DFT results

Q: What does r²SCAN give for Cu4HfO4 in P-3m1?
A: The net moment is 0.00 μB/atom.

Task: estimate the r²SCAN result for PtHfIrO6 in Pmn21 (remark: the magnetic order is undecided).
Answer: net moment 0.11 μB/atom

Q: What does r²SCAN give for LiGd4H3Br8 in Pm?
A: The net moment is 0.00 μB/atom.

Task: estimate the r2SCAN+rVV10 result for alpha-ZrSb2.
Answer: net moment 0.00 μB/atom